Computed values

La replacing Si in the TiN(001) / a-SiO2 / TiN(001) stack with 1.7 O atoms per nm² in excess, 2.9 Å from the outermost electrode layer at interface 1, site with 1 N + 3 O nearest neighbours, areal density 8.6×10¹³ cm⁻²
functional: r2SCAN
remark: one site in one model; the defect moves or rebonds away from this site; not checked against measurements
formation energy at the electrode's Fermi level (against double hcp La and Si): -2.05 eV

Al occupying one Hf site in a monoclinic HfO2(010) stack with W(110) top and bottom electrodes and extra O at an areal density of 5.6 nm⁻², interface #1, 3.0 Å from the electrode's outermost atomic layer, in the monoclinic phase of HfO2, CN = 6 (O), 9.4×10¹³/cm²
functional: LAK
remark: one site in one model; not checked against measurements
formation energy at the Fermi level of the electrode, with fcc Al and hcp Hf as reservoirs: 1.69 eV

an O vacancy in a stack of amorphous Al2O3 between W(110) electrodes, 5.8 Å from the electrode's outer plane at interface 1, in the amorphous Al2O3, at a site bonded to 4 Al, 8.8×10¹³ per cm²
functional: LAK
remark: one site in one model; not checked against measurements
ΔE_f at the gate-electrode Fermi level, O2 molecules as reference: 6.65 eV
energy change on transferring O from this site to an interstitial site within the gate metal (negative if favorable): 7.38 eV

N_O in a stack of (010)-oriented m-HfO2 between (001)-oriented TiN electrodes, 2.1 Å from the outermost electrode layer at interface 1, site with 3 Hf + 1 Ti nearest neighbours, areal density 9.4×10¹³ cm⁻²
functional: PBEsol
remark: one site in one model; includes another atom's leaving its site; includes a wider rearrangement of the stack; not checked against measurements
formation energy with the electron reservoir at the electrode Fermi level and N2 and O2 molecules as the atomic reservoirs: 1.70 eV

interstitial H in a stack of orthorhombic Hf0.5Zr0.5O2 between TiN(111) electrodes with 5.6 more O per nm², 2.6 Å inside the electrode from interface 1, 6.3×10¹³ per cm²
functional: HSE06
remark: one site in one model; run without spin; not checked against measurements
ΔE_f at the gate-electrode Fermi level, H2 molecules as reference: 2.12 eV

Al on Ru's site in a stack of amorphous HfO2 between Ru(0001) electrodes, in the electrode's outer plane at interface 1, at a site bonded to 1 Hf + 9 Ru, 10.5×10¹³ per cm²
functional: LAK
remark: one site in one model; not checked against measurements
formation energy at the Fermi level of the electrode, with fcc Al and hcp Ru as reservoirs: -1.17 eV

substitutional N on the O site in a Mo(110)/monoclinic HfO2(010)/Mo(110) stack with 5.6 excess O atoms per nm², 1.7 Å from the outermost electrode layer at interface 1, site with 2 Hf + 1 Mo nearest neighbours, areal density 9.4×10¹³ cm⁻²
functional: PBEsol
remark: one site in one model; not checked against measurements
formation energy with the electron reservoir at the electrode Fermi level and N2 and O2 molecules as the atomic reservoirs: 2.88 eV

interstitial O in a stack of a-SiO2 between W(110) electrodes, O-enriched by 1.8 per nm², embedded 3.6 Å in the electrode at interface 1, 8.8×10¹³ cm⁻²
functional: PBEsol
remark: one site in one model; not checked against measurements
ΔE_f at the gate-electrode Fermi level, O2 molecules as reference: 0.21 eV

substitutional N at the O site in an amorphous SiO2 stack between Ru(0001) electrodes with 1.1 extra O/nm², 1.2 Å from the outermost electrode layer at interface 1, site with 1 Ru + 1 Si nearest neighbours, areal density 10.5×10¹³ cm⁻²
functional: PBEsol
remark: one site in one model; the defect moves or rebonds away from this site; not checked against measurements
formation energy with the electron reservoir at the electrode Fermi level and N2 and O2 molecules as the atomic reservoirs: 1.83 eV

F on O's site in a stack of amorphous HfO2 and amorphous SiO2 between TiN(001) electrodes with 1.7 more O per nm², 11.0 Å from the electrode's outer plane at interface 1 (with the amorphous HfO2) and 1.2 Å from the boundary between the oxides, in the amorphous HfO2, at a site bonded to 3 Hf, 8.6×10¹³ per cm²
functional: HSE06
remark: one site in one model; includes a wider rearrangement of the stack; a lone defect's would differ; not checked against measurements
formation energy with the electron reservoir at the electrode Fermi level and F2 and O2 molecules as the atomic reservoirs: 0.97 eV

O vacancy in a stack of amorphous SiO2 sandwiched between Mo(110) electrodes, with an excess of 1.8 O per nm², interface #1, 9.2 Å from the electrode's outermost atomic layer, in amorphous SiO2, CN = 2 (Si), 8.9×10¹³/cm²
functional: LAK
remark: one site in one model; includes a wider rearrangement of the stack; not checked against measurements
ΔE_f at the gate-electrode Fermi level, O2 molecules as reference: 6.17 eV
energy change on transferring O from this site to an interstitial site within the gate metal (negative if favorable): 5.15 eV
ΔE(O: this site → nearer interface), negative if favorable: 2.10 eV

vacant O site in a stack of non-crystalline Al2O3 between Ru(0001) contacts, interface #1, 7.1 Å from the electrode's outermost atomic layer, in amorphous Al2O3, CN = 3 (Al), 10.5×10¹³/cm²
functional: HSE06
remark: one site in one model; includes a wider rearrangement of the stack; run without spin; not checked against measurements
ΔE_f at the gate-electrode Fermi level, O2 molecules as reference: 3.41 eV
energy change on transferring O from this site to an interstitial site within the gate metal (negative if favorable): 4.50 eV
ΔE(O: this site → nearer interface), negative if favorable: 0.38 eV